Calculated properties

formula	system	method	remark	result
isolated neutral Kr–Rh diatomic system	head-on impact, CM-frame energies, lowest electronic state obtained	scalar-relativistic ωB97M-V	not checked against measurements	distance of closest approach at 1 eV 2.055 Å; distance of closest approach at 3 eV 1.891 Å; distance of closest approach at 10 eV 1.659 Å; distance of closest approach at 30 eV 1.411 Å; distance of closest approach at 100 eV 1.137 Å; distance of closest approach at 300 eV 0.902 Å
isolated neutral Ca–Ge diatomic system	head-on impact, CM-frame energies, lowest electronic state obtained	scalar-relativistic LDA	not checked against measurements	distance of closest approach at 1000 eV 0.525 Å; distance of closest approach at 3000 eV 0.3568 Å